Calculated properties

| Compound | Case | Functional | Remark | Result |
|---|---|---|---|---|
| amorphous form of InGaZnO₄ | O atom (bonded to 2 In and 2 Ga; to 1 In and 2 Ga without the defect; 3.28 Å from the defect) at interstitial H (charge +1; as a hydroxyl; nearest metals In at 2.6 Å, In at 2.7 Å, Ga at 3.0 Å, Ga at 3.0 Å and Zn at 3.4 Å) | DFT (r2SCAN) | such values missed their lab check; a learned potential made the glass | quadrupole coupling C_Q of ¹⁷O -2.93 MHz; field-gradient asymmetry η 0.62 |
| amorphous In-Ga-Zn-O (In:Ga:Zn = 2:1:1) | O atom (bonded to 2 In, 1 Ga and 1 Zn; 3.34 Å from the defect) at an O vacancy holding one H (charge +1; as H on metal; the missing O was bonded to 2 Ga and 1 Zn; nearest metals Ga at 1.9 Å, Zn at 1.9 Å, Ga at 2.4 Å, Ga at 2.4 Å and Ga at 3.4 Å) | HSE06 on r2SCAN geometries | such values missed their lab check; a learned potential made the glass | quadrupole coupling C_Q of ¹⁷O 2.64 MHz |
| amorphous In-Ga-Zn-O (In:Ga:Zn = 1:2:1) | O atom (bonded to 3 In and 1 Zn; 2.86 Å from the defect) at interstitial H (charge -1; as H on metal; nearest metals Zn at 1.6 Å, In at 1.9 Å, Ga at 2.8 Å, In at 2.9 Å and In at 2.9 Å) | LAK on r2SCAN geometries | such values missed their lab check; a learned potential made the glass; usually not the lowest form at this charge | quadrupole coupling C_Q of ¹⁷O -2.72 MHz |
| amorphous form of Ga₂O₃ | O atom (bonded to 3 Ga at 1.88 to 1.98 Å), non-defective cell, melt-quench realization 4 | r2SCAN with semicore states | such values missed their lab check; a learned potential made the glass | quadrupole coupling C_Q of ¹⁷O 6.73 MHz |
| a-In-Zn-O (cation ratio In:Zn = 1:5) | O atom (bonded to 1 In and 3 Zn; 2.86 Å from the defect) at an O vacancy holding one H (charge +1; as H on metal; the missing O was bonded to 4 Zn; nearest metals Zn at 1.8 Å, Zn at 1.8 Å, Zn at 2.4 Å, Zn at 2.9 Å and Zn at 3.1 Å) | DFT (r2SCAN) | such values missed their lab check; a learned potential made the glass | quadrupole coupling C_Q of ¹⁷O 2.37 MHz; field-gradient asymmetry η 0.43 |
| amorphous In-Ga-Zn-O (In:Ga:Zn = 2:2:1) | O atom (bonded to 2 In and 1 Ga; to 1 In and 2 Ga without the defect; 1.82 Å from the defect) at interstitial H (charge -1; as a hydroxyl; nearest metals Zn at 2.6 Å, In at 2.7 Å, In at 2.8 Å, In at 3.0 Å and Ga at 3.2 Å) | HSE06 on r2SCAN geometries | such values missed their lab check; a learned potential made the glass; metals trap two of the electrons, and in HSE06 such forms are almost never as stable as charge +1; includes a lasting rearrangement of the glass | quadrupole coupling C_Q of ¹⁷O -2.01 MHz |
| amorphous In-Ga-Zn-O (In:Ga:Zn = 2:1:3) | O atom (bonded to 2 In and 1 Zn at 1.94 to 2.13 Å), non-defective cell, melt-quench realization 1 | DFT (r2SCAN) | such values missed their lab check; a learned potential made the glass | quadrupole coupling C_Q of ¹⁷O 4.67 MHz; field-gradient asymmetry η 0.58 |
| amorphous In-Ga-Zn-O (In:Ga:Zn = 1:3:2) | O atom (bonded to 1 In, 1 Ga and 1 Zn; 2.84 Å from the defect) at an O vacancy holding one H (charge +1; as H on metal; the missing O was bonded to 2 Ga and 1 Zn; nearest metals Ga at 1.9 Å, Zn at 1.9 Å, Ga at 2.4 Å, Ga at 3.7 Å and Zn at 3.9 Å) | HSE06 on r2SCAN geometries | such values missed their lab check; a learned potential made the glass | quadrupole coupling C_Q of ¹⁷O 5.54 MHz |
| amorphous In-Ga-Zn-O (In:Ga:Zn = 4:1:1) | O atom (bonded to 3 In and 1 Ga; 2.61 Å from the defect) at an O vacancy holding two H (charge 0; as two H on metals; the missing O was bonded to 2 In, 1 Ga and 1 Zn; nearest metals Ga at 2.0 Å, In at 2.4 Å, Zn at 2.4 Å, In at 2.5 Å and In at 3.2 Å) | DFT (r2SCAN) | such values missed their lab check; a learned potential made the glass | quadrupole coupling C_Q of ¹⁷O -1.32 MHz; field-gradient asymmetry η 0.79 |
| amorphous In-Ga-Zn-O (In:Ga:Zn = 3:1:1) | O atom (bonded to 3 In and 1 Zn; 3.59 Å from the defect) at interstitial H (charge -1; as a hydroxyl; nearest metals In at 2.5 Å, Zn at 2.7 Å, In at 2.7 Å, In at 2.8 Å and Zn at 3.1 Å) | LAK on r2SCAN geometries | such values missed their lab check; a learned potential made the glass; it may ionize in a larger cell; metals trap two of the electrons, and in HSE06 such forms are almost never as stable as charge +1 | quadrupole coupling C_Q of ¹⁷O 1.86 MHz |
| a-Ga-Zn-O (cation ratio Ga:Zn = 1:5) | O atom (bonded to 1 Ga and 2 Zn; 2.94 Å from the defect) at an O vacancy holding one H (charge -1; as H on metal; the missing O was bonded to 4 Zn; nearest metals Zn at 1.8 Å, Zn at 1.8 Å, Zn at 2.2 Å, Zn at 2.7 Å and Zn at 3.3 Å) | LAK on r2SCAN geometries | such values missed their lab check; a learned potential made the glass; metals trap two of the electrons, and in HSE06 such forms are almost never as stable as charge +1 | quadrupole coupling C_Q of ¹⁷O 4.52 MHz |